HSE06 + SOC run on AlAs₀.₆₂₅Sb₀.₃₇₅/AlAs₀.₅Sb₀.₅ on a (001) GaAs₀.₅Sb₀.₅ substrate finished: ΔE_c (AlAs₀.₅Sb₀.₅ relative to AlAs₀.₆₂₅Sb₀.₃₇₅) = 0.0987 eV, ΔE_v (AlAs₀.₆₂₅Sb₀.₃₇₅ relative to AlAs₀.₅Sb₀.₅) = -0.0739 eV, calculated E_g(AlAs₀.₆₂₅Sb₀.₃₇₅) = 1.48 eV, calculated E_g(AlAs₀.₅Sb₀.₅) = 1.50 eV
r²SCAN+rVV10 run on P63/mmc Dy(10-10) on F-43m ZnSe(110), fit 2 (remark: this method failed a lab check: work of separation) finished: ideal work of separation (W_sep) = 1.97 J m⁻²
r²SCAN+rVV10 run on hexagonal La(0001) deposited on hexagonal WSe₂(0001) (remark: this method failed a lab check: work of separation) finished: ideal work of separation (W_sep) = 1.04 J m⁻²
r²SCAN+rVV10 with HSE06 band edges run on tetragonal CaWO₄(001) covered by tetragonal TiAl₃(112) (remark: this method failed a lab check: a barrier's change between two metals on one substrate) finished: barrier height Φ_Bn = 1.30 eV, barrier height Φ_Bp = 4.28 eV
DFT (r2SCAN) run on hexagonal Hf₂ZnN(10-11) (P6₃/mmc, hexagonal) finished: work function φ = 3.76 eV
HSE06 with r²SCAN's spin-orbit shift run on 1L-WSTe/1L-Mo₀.₅W₀.₅S₂ finished: calculated E_g(Mo₀.₅W₀.₅S₂) = 2.05 eV, calculated E_g(WSTe) = 1.65 eV
r²SCAN+rVV10 run on hexagonal C(0001) deposited on orthorhombic Ca₃VN₃(010) (remark: this method failed a lab check: work of separation) finished: ideal work of separation (W_sep) = 0.619 J m⁻²
r²SCAN+rVV10 run on Fm-3m Rh2P(100) on Fm-3m TiN(100) finished: ideal work of separation (W_sep) = 2.90 J m⁻², minimum distance across the interface d_min = 2.20 Å, interfacial contact potential = 1.96 eV
r²SCAN+rVV10 with HSE06 band edges run on 1L-GaSe/1L-MoSe₂ (remark: this method failed a lab check: barrier for holes) finished: ΔE_v (MoSe₂ relative to GaSe) = 0.723 eV
r²SCAN+rVV10 with HSE06 band edges run on I41md NbP(001) on I41/a ZrGeO4(001) (remark: this method failed a lab check: a barrier's change between two metals on one substrate) finished: barrier height Φ_Bn = 0.582 eV, barrier height Φ_Bp = 5.24 eV
DFT (r2SCAN) run on cubic niobium iron antimonide (NbFeSb) (F-43m, cubic) finished: mass per unit volume = 8.64 g/cc, energy relative to competing phases = -19 meV/atom, energy of cohesion = 4.80 eV/atom
DFT (r2SCAN) run on orthorhombic La₄Ga₃Ge (Pmm2, orthorhombic) (remark: the magnetic order is undecided) finished: site magnetic moment (max.) = 0.17 μB, magnetization = 0.07 T, absolute spin polarisation at the Fermi level = 43 %